Simulation summary

SevenNet-l3i5 (machine-learned potential) gives hexagonal Al₃Hf₂Ti₂ (space group P6/mmm, no. 191) (uniaxially strained by -1.5% along [11̄00]) a strain energy of 1.992 meV per atom and a tension-positive uniaxial stress of -2.360 GPa.

MACE-MPA-0 (machine-learned potential) predicts that Zr2Fe3Co (space group P63/mmc) (remark: without LO-TO splitting) has an ω_max(Γ) of 248 1/cm.

AM05+U predicts that AmOCl (space group P4/nmm) has a magnetic moment per atom of 2.00 μB per atom.

GGA-PBEsol gives TiNb3Ga4 (space group Pmm2) (+3% biaxial strain in the (001) plane) a cell volume per atom of 16.8 Å3/atom.

GGA-PBEsol gives orthorhombic CKNSe (space group Pbcm, no. 57) an ε_s of 6.7.

MS1 predicts that rhombohedral AuO₂Sb (space group R3̄m, no. 166) has a formation enthalpy of -0.54 eV per atom.

AM05 gives RhPt5 (space group P4/mmm) a DOS within ~0.2 eV of E_F of 1.841 states/eV per atom.

SOGGA11 gives Cd6Rh2Pt (space group P-3m1) a cell volume per atom of 18.9 Å3/atom.

rSCAN predicts that cubic O₂V (space group Fm3̄m, no. 225) has a magnetic moment per atom of 0.33 μB per atom.

GW (G0W0@r2SCAN) predicts that Na5HCl4 (space group I4/mmm) has a computed smallest direct gap of 7.351 eV.

HSE06+D3(BJ) gives rhombohedral S₂Ta (space group R3̄m, no. 166) (-3% strain along [112̄0], no Poisson relaxation) a computed band-gap energy of 0.00 eV.

PET-OMat-S (machine-learned potential) predicts that ErPt3 (space group Pm-3m) has a longitudinal sound velocity v_l (polycrystalline) of 3.840 km s⁻¹, a polycrystalline shear wave velocity of 1.982 km s⁻¹ and a Θ_D (elastic) of 256.0 K.

vdW-DF2 predicts that InB2N3 (space group P63/m) (remark: doubtful: it relaxed to a cell whose proportions differ from the given one's by over 8%) has a directionally averaged hole effective mass (harmonic mean) of 1.486 m0.

PET-OMat-S (machine-learned potential) gives Ca2VO3 (space group Immm) a compression modulus of 115 GPa.

EAM (force field) predicts that hexagonal AlCu₂Ta (space group P6₃/mmc, no. 194) has a C44 of 23.40 GPa, a ν_VRH of 0.403, a longitudinal sound velocity v_l (polycrystalline) of 3.577 km s⁻¹, a polycrystalline shear wave velocity of 1.441 km s⁻¹ and a Θ_D (elastic) of 197.4 K.

r²SCAN gives Mg3Pt2In2 (space group R-3m) a DOS within ~0.2 eV of E_F of 0.279 states/eV per atom, a Hill-averaged shear modulus G_H of 28.89 GPa, an isotropic Young's modulus in the Voigt–Reuss–Hill (VRH) scheme of 78.80 GPa, a C11 of 165.8 GPa, a C12 of 125.3 GPa and a C13 of 39.35 GPa.